Computed values

With r2SCAN+rVV10, we obtain for TiMn$_2$Se$_6$ [P$\bar{3}$m1] a magnetic moment per atom of 0.67 μB/atom. Calculations on Rb$_4$IrS$_4$ [C2/m] with HISS (remark: not the ground state) yield a G$_H$ of 9.55 GPa, a Hill-averaged Young's modulus of 24.64 GPa, a largest on-site spin moment of 1.585 μ_B, a Voigt-Reuss-Hill Poisson ratio ν$_{VRH}$ of 0.289, a longitudinal sound velocity v$_l$ (polycrystalline) of 2.913 km/s and an aggregate shear-wave velocity V$_S$ of 1.586 km/s.